Calculated properties

compound & system & theory & remark & thermodynamically stable charge state for all Fermi levels in the gap of amorphous HfO2 [e] \\
\hline
O-vacancy defect with 2 added F near the interface of amorphous HfO2 on amorphous SiO2, model 2 & 0.3 Å into the amorphous HfO2 from interface 1 & HSE06 & one site in one model; shallow levels aren't counted & 0.00 \\